With r2SCAN+U, we obtain for monoclinic strontium nickel molybdate (Sr2NiMoO6) (P21/c, No. 14) an average QTAIM atomic volume of Sr of 15.6 Å3, an average QTAIM atomic volume of Ni of 8.4 Å3, an average QTAIM atomic volume of Mo of 8.1 Å3 and an average QTAIM atomic volume of O of 12.4 Å3.
Calculations on rhombohedral K8Na3Tl13 intermetallic (R-3m, No. 166) with DFT-r2SCAN yield an average QTAIM atomic volume of K of 27.9 Å3, an average QTAIM atomic volume of Na of 11.2 Å3 and an average QTAIM atomic volume of Tl of 44.6 Å3.
With DFT-r2SCAN, we obtain for tetragonal Sc2Ni2Sn intermetallic (P4/mbm, No. 127) an average QTAIM atomic volume of Sc of 10.9 Å3, an average QTAIM atomic volume of Ni of 18.3 Å3 and an average QTAIM atomic volume of Sn of 25.7 Å3.
With DFT-r2SCAN, we obtain for tetragonal Li6BeZrF12 (lithium beryllium zirconium fluoride) (I41/amd, No. 141) an average QTAIM atomic volume of Li of 3.0 Å3, an average QTAIM atomic volume of Be of 1.3 Å3, an average QTAIM atomic volume of Zr of 9.3 Å3 and an average QTAIM atomic volume of F of 14.0 Å3.
Calculations on cubic La6Sn2NF (Fm-3m, No. 225) with r2SCAN+rVV10 yield an average QTAIM atomic volume of La of 25.3 Å3, an average QTAIM atomic volume of Sn of 43.0 Å3, an average QTAIM atomic volume of N of 13.3 Å3 and an average QTAIM atomic volume of F of 10.9 Å3.
Calculations on trigonal FePdIrO6 (iron palladium iridium oxide) (P-31c, No. 163) with r2SCAN+U yield an average QTAIM atomic volume of Fe of 7.0 Å3, an average QTAIM atomic volume of Pd of 11.8 Å3, an average QTAIM atomic volume of Ir of 10.9 Å3 and an average QTAIM atomic volume of O of 10.7 Å3.
Calculations on triclinic C14H18N12O8Zn (P-1, No. 2) with r2SCAN+rVV10 yield an average QTAIM atomic volume of Zn of 8.9 Å3, an average QTAIM atomic volume of C of 8.2 Å3, an average QTAIM atomic volume of O of 17.5 Å3, an average QTAIM atomic volume of N of 13.4 Å3 and an average QTAIM atomic volume of H of 3.9 Å3.
With DFT-r2SCAN, we obtain for monoclinic Zr4Co3 intermetallic (C2/m, No. 12) an average QTAIM atomic volume of Zr of 17.0 Å3 and an average QTAIM atomic volume of Co of 19.5 Å3.